Calculated properties

r²SCAN predicts that FeIr$_3$ [P4/mmm, No. 123] ((110) in-plane biaxial strain of +1.2%) has a net magnetization of 0.0 μB per atom. CAM-B3LYP predicts that BeMg$_3$Te$_4$ [Cm, No. 8] (-1.5% [010] uniaxial strain) has a theoretical minimum direct band gap of 5.906 eV. WC gives TiPtAl2 [Fm-3m] a net magnetization of 0.5 μB per atom. HSE06 gives VAu [P4/nmm] (at 16 GPa) a density of states N(E) averaged over approximately E$_F$ ± 0.2 eV of 0.410 states/eV per atom, a spin polarization around the Fermi energy of 24.22 % and a largest on-site spin moment of 0.876 Bohr magnetons. HSE06 gives ScTe [P6$_3$/mmc, No. 194] (+1.6% (0001) biaxial strain, out-of-plane dimension fixed) (remark: without LO-TO splitting) a highest Γ-point phonon frequency of 212 cm⁻¹. r2SCAN+rVV10 gives HfPtPd$_2$ [P4/mmm, No. 123] a formation energy from the elements of -1.0 eV atom⁻¹. PBEsol gives AlBN$_2$ [P$\bar{4}$m2, No. 115] ((110) in-plane biaxial strain of +1.5%) an atomic volume of 8 Å3/atom. OFR2 predicts that Cu$_3$NbSe$_3$Te [R3m, No. 160] has a formation energy from the elements of -0.5 eV atom⁻¹.